Computed values

crystal & symmetry & system & functional & remark & result \\
\hline
reactant complex of the gas-phase reaction Si(CH3)3(N(CH3)2) + Si(OH)3(Si(OH)3) → Si(CH3)3(Si(OH)3) + Si(OH)3(N(CH3)2) & - & singlet; second reactant: a molecular model of an oxygen vacancy, which is an Si-Si bond; surface modeled: silica & ωB97X-D3(BJ) & - & entropy at 298 K and 1 bar relative to the separated reactants -186.5 J/(mol K); total Hirshfeld charge on the first reactant's atoms 0.13 e \\
amorphous In-Ga-Zn oxide (In:Ga:Zn = 3:1:2) & - & O atom (bonded to 2 In, 1 Ga and 1 Zn at 1.85 to 2.34 Å), defect-free, quenched sample 6 & r2SCAN with semicore states & such values missed their lab check; a learned potential made the glass & quadrupole coupling C_Q of ¹⁷O -2.21 MHz \\
N$_{2}$H$_{4}$* dissociation to NH$_{2}$NH* and H* on the Ru(0001) surface at a Cp precoverage of 1.9 nm⁻² & - & A = 1.59 nm² & r2SCAN+rVV10//rev-vdW-DF2 & not checked against measurements & reaction energy (each species adsorbed separately) -0.90 eV \\
oxygen vacancy (V_O) in amorphous InGaZnO$_{4}$ quenched at 270 K/ps & - & S2 (168-atom structural model) & HSE06 & a learned potential made the glass; not checked against measurements; corrected for the glass's own relaxation & long-range migration barrier from the deepest site (charge +2) 1.63 eV \\
In-Ga-Zn oxide (amorphous, 1:1:2 metal atomic ratio) & - & Zn atom (bonded to 4 O; to 5 O without the defect; 2.23 Å from the defect) at interstitial H (charge +1; as a hydroxyl; nearest metals Zn at 2.2 Å, Zn at 2.4 Å, Zn at 2.5 Å, Ga at 2.5 Å and In at 2.7 Å) & HSE06 on r2SCAN geometries & such values missed their lab check; a learned potential made the glass; the sign means little, as η is near 1 & quadrupole coupling C_Q of ⁶⁷Zn -24.0 MHz \\
hydroxylated α-Al2O3(0001), with 15.3 bridging OH per nm² & - & band of the bend of OH bonded to two Al (the 3rd highest in wavenumber of 3 such; one mode per cell) at the reacting site before the step O-H* + MoOCl4 → O-MoOCl3* + HCl, 1.4 nm² cell & PBEsol & not checked against measurements; less sure, as it couples to atoms that were held & infrared intensity (per cell, field normal to the surface) 3.5 km/mol \\
HfO$_{2}$ (polar orthorhombic, No. 29) doped with Lu and Nb on 3.12% and 3.12% of the cation sites respectively & - & σ = 0, one Hf$_{30}$LuNbO$_{64}$ SQS supercell, coherent polarization reversal with polar/spacer layer exchange & LDA & not checked against measurements & energy of the reversed state relative to the start, with the dopants left in place 0.2 meV per formula unit; spontaneous polarization (half the charge switched along c) 56.9 μC/cm² \\
clean Cu(111) surface & - & reaction [C6H6N]* + TaCl5 → Cl* + [C6H6N]TaCl4 at a full inhibitor layer of aniline (bound by aniline → C6H6N* + ½ H2; 5.4 per nm²), less one molecule per cell,, cell footprint 1.48 nm², gas pressure set to 10 Pa & transition-state theory on optB88-vdW//r2SCAN+rVV10 & not checked against measurements; a higher saddle may lie on the way; a lower path may exist; an unconfirmed saddle; with estimated vibrations & Arrhenius activation energy of the reaction from the adsorbed state (400 °C) 2.45 eV; log10 of the rate constant of the reaction from the adsorbed state in s⁻¹ (400 °C) -5.5; log10 of the reaction probability per collision (400 °C) -18.7 \\
amorphous Ta$_{2}$O$_{5}$ substrate (OH coverage 4.7 nm⁻²) bearing the MoCl$_{4}$* and Cl* fragments of MoCl$_{5}$ in a relaxed configuration where Mo has pulled one O off the surface & - & reaction MoOCl4* + H2 → MoHOCl3* + HCl, supercell area of 1.27 nm² & r2SCAN+rVV10 & one patch of a glass that a learned potential made; the precursor's own reaction is doubtful; the reference surface relaxed to a lower form; the slab has a lower form & length of the new Mo-H bond in the product 1.70 Å \\
gaseous Ag(CNMe)⁺ & - & singlet, cation of: (methyl isocyanide)silver & ωB97X-D3(BJ) & - & Hirshfeld charge on the Ag atom 0.69 e; Hirshfeld charge on the methyl isocyanide ligand 0.31 e \\
a-InGaO (In:Ga = 1:2) & - & O atom (bonded to 1 In and 3 Ga; 3.05 Å from the defect) at an O vacancy holding two H (charge +2; as one H on metal and a hydroxyl; the missing O was bonded to 1 In and 2 Ga; nearest metals Ga at 1.8 Å, In at 2.1 Å, Ga at 2.2 Å, In at 3.3 Å and Ga at 3.6 Å) & LAK on r2SCAN geometries & such values missed their lab check; a learned potential made the glass; the structure isn't a minimum in HSE06 & quadrupole coupling C_Q of ¹⁷O 2.24 MHz \\
supported Au_6 cluster on a single layer of WS$_{2}$ & - & lowest-energy geometry found, no chemical reaction with the support & PBEsol & the same calculation in r2SCAN+rVV10 missed its lab check; the program warned about an electronic state & energy to detach one atom as an isolated adatom 2.52 eV \\
wurtzite AlN & P63mc & Ti on Al's site next to interstitial H, in its lowest form at each charge & DD-r2SCAN & the pair may not be bound; not checked against measurements & lowest principal value of the elastic dipole (positive if it expands the crystal) (charge +2, Fermi level at the valence band top) -0.6 eV; middle principal value of the elastic dipole (positive if it expands the crystal) (charge +2, Fermi level at the valence band top) 4.0 eV; highest principal value of the elastic dipole (positive if it expands the crystal) (charge +2, Fermi level at the valence band top) 18.4 eV \\
Si solute at the Σ5(210)[001] STGB in bcc Mo & - & A = 0.89 nm² per solute & r2SCAN & only its sign was checked against measurements & Rice-Wang change in the work of separation per solute atom (negative if embrittling) (solute at its most stable site on either fracture surface) -0.37 eV; change in the work of separation per area (solute at its most stable site on either fracture surface) -0.07 J/m² \\
gas-phase reaction Pt(hfac)2 + H2O → Pt(OH)(hfac) + Hhfac & - & hfac: hexafluoroacetylacetonato & PBE0-D3(BJ) & not checked against measurements & reaction enthalpy at 298 K 213.8 kJ/mol; reaction entropy at 298 K and 1 bar 85 J/(mol K) \\
gaseous sulfur dioxide (SO2) & - & O atom (bonded to S; one of 2 alike), free molecule & r2SCAN+rVV10 & - & bond length O-S 1.44 Å \\
In-Ga-Zn oxide (amorphous, 5:1:6 metal atomic ratio) & - & O atom (bonded to 4 Zn; 2.66 Å from the defect) at an O vacancy holding one H (charge +1; as H on metal; the missing O was bonded to 1 In, 1 Ga and 2 Zn; nearest metals Ga at 1.8 Å, Zn at 2.0 Å, In at 2.1 Å, Zn at 2.7 Å and Zn at 3.0 Å) & LAK on r2SCAN geometries & such values missed their lab check; a learned potential made the glass & quadrupole coupling C_Q of ¹⁷O -1.99 MHz \\
single gas-phase pair of neutral Be and K atoms & - & sign convention: + for a positive K end, state: lowest found & scalar-relativistic r2SCAN & - & dipole moment (0.07 Å apart) 2.16 D; dipole moment (0.1 Å apart) 2.12 D; dipole moment (0.125 Å apart) 2.10 D; dipole moment (0.15 Å apart) 2.03 D; dipole moment (0.2 Å apart) 1.84 D; dipole moment (0.25 Å apart) 1.66 D \\
SiCl adsorbed on Si-terminated ZrSi2(021) (axes c < a < b) & - & - & rev-vdW-DF2 & - & shortest bond from adsorbate Si to surface Si 2.41 Å; shortest bond from adsorbate Si to surface Zr 2.94 Å; Si-Cl bond length within the adsorbate 2.09 Å \\
Ca$_{5}$Pt$_{2}$ & C2/c & r²SCAN geometry, b < c < a setting & PBEsol + Boltzmann transport with a constant mean free path & the same calculation in r2SCAN missed its lab check & ordinary weak-field Hall coefficient at 295 K (negative if electron-like) (averaged over directions) -4.75 ×10⁻¹⁰ m³/C \\
initially clean Au(100) after adsorption of 8.9 Br atoms per nm² & - & removal of one surface atom as AuBr3(g), cell area 1.34 nm² & r2SCAN+rVV10 & not checked against measurements; a rebuilt layer, which a real surface needn't reach; an upper bound & removal energy (at the easiest site found, with any ligands taken from the surface) 2.40 eV \\
NiCl$_{2}$ + Si$_{2}$H$_{6}$ → Ni(SiH$_{3}$)$_{2}$Cl$_{2}$ (gas phase, oxidative addition) & - & - & ωB97M-V//ωB97X-D3(BJ) & this method missed its lab check on activation energies; spin-contaminated; part of the path wasn't followed, so the barrier may be higher & transition-state enthalpy at 298 K (relative to the separated reactants, singlet path) 20.4 kJ/mol \\
the gas-phase dissociative electron attachment e⁻ + Cu(hfac)(vtms) → Cu(vtms)⁻ (as loosely held pieces) + hfac & - & hfac: hexafluoroacetylacetonato, vtms: vinyltrimethylsilane & PBE0-D3(BJ)//ωB97X-D3(BJ) & not checked against measurements & thermochemical threshold energy at 0 K 4.14 eV \\
δ-ZnCl2(100) & - & reaction Zn(en)* + 2 Cl* → Zn vacancy + ZnCl2(en)(g) (en = ethylenediamine) at a top Zn atom (originally bonded to 4 Cl), 1.82 nm² cell & r2SCAN+rVV10 & not checked against measurements & desorption energy of the etch product 2.21 eV \\
B4 ZnO & - & defect pair of the hydrogen interstitial and a sulfur-for-oxygen substitution, charge +1, Cs symmetry, local vibrational mode: the 3rd highest of 4 found about its light atoms, a bend or wag of H across its bond to O & RPBE at r2SCAN's lattice & further local modes may be missing & harmonic wavenumber 752 cm-1 \\
HN(CH3)2 adsorbed on Al/Ir-terminated IrAl(110) & - & - & detailed balance with unit sticking on r2SCAN+rVV10//rev-vdW-DF2 & the same calculation in rev-vdW-DF2 missed its lab check on binding energies & log10 of the desorption rate constant in s⁻¹ (200 °C) 4.1; log10 of the desorption rate constant in s⁻¹ (300 °C) 6.2; log10 of the desorption rate constant in s⁻¹ (400 °C) 7.7 \\
a free-standing (101) film of 3 cation layers cut from tetragonal (P42/nmc) ZrO2 & - & indexed on a 3.6 × 3.6 × 5.2 Å cell, bare & one-shot HSE06 on r2SCAN+rVV10 orbitals and geometries & this method missed its lab check; the k-mesh can miss a band edge & ionisation energy (from the bulk band edge, mean of both faces) 8.31 eV \\
chlorine substituting for oxygen in amorphous gallium zinc oxide with Ga:Zn = 1:1 & - & charge -1, as a chloride ion, with two electrons trapped near it, with Cl bonded to Zn at 2.34 Å & r2SCAN & a learned potential made the glass; the ion has left its site, so it's more like an interstitial near a neutral vacancy & highest harmonic wavenumber of the defect's atoms, with the host held 236 cm-1; Bader charge of that Cl -0.71 e \\
α-cristobalite SiO2(101) with 4.9 single silanols per nm² & - & reaction Zn-O-H* + Hf(NMe2)4 → Zn-O-Hf(NMe2)3* + HNMe2 (next cycle's ligand exchange; following O-H* + ZnMe2 → O-ZnMe* + CH4 and then O-ZnMe* + H2O → O-Zn(OH)* + CH4; the grafted Zn is bonded to one O and one OH of the surface), 1.63 nm² cell & ωB97M-V//r2SCAN+rVV10 & r2SCAN+rVV10 missed its lab check on barriers; a barrierless path may exist; a lower path may exist & activation barrier (from the adsorbed state) 0.57 eV; transition-state energy (relative to the separated reactants) -1.57 eV; reverse barrier (from the adsorbed products) 1.28 eV; overall barrier (largest rise from any state to a later one, desorption included) 1.36 eV \\
wurtzite GaN & P63mc & interstitial H, in its lowest form at each charge & HSE06 & not checked against measurements & lowest principal value of the elastic dipole (positive if it expands the crystal) (charge -1, Fermi level at the valence band top) 2.9 eV; middle principal value of the elastic dipole (positive if it expands the crystal) (charge -1, Fermi level at the valence band top) 2.9 eV; highest principal value of the elastic dipole (positive if it expands the crystal) (charge -1, Fermi level at the valence band top) 8.7 eV \\
zinc-blende AlAs & F-43m & Sn on Al's site, charge +1, no free-carrier scattering & HSE06 (partly with r2SCAN force constants) + T-matrix and Boltzmann transport & the same calculation in r2SCAN missed its lab check on dopants that give free carriers; the defect's scattering is probably a little low & threshold defect concentration (lowering the lattice thermal conductivity at 300 K by 10%) 3.5e+18 cm⁻³; threshold defect concentration (lowering the lattice thermal conductivity at 300 K by 50%) 5.4e+19 cm⁻³ \\
[B(C$_{3}$H$_{2}$O$_{4}$)(OH)$_{2}$]⁻ anion in water & - & tetrahedral, singlet, ligand bound by 2 carboxyl O; ligand, in any protonation state: malonate & B3LYP-D4/C-PCM with no outer waters & - & O-H bond length of the most positive H 0.967 Å; zero-point energy 231.6 kJ/mol; coordination number of B 4 \\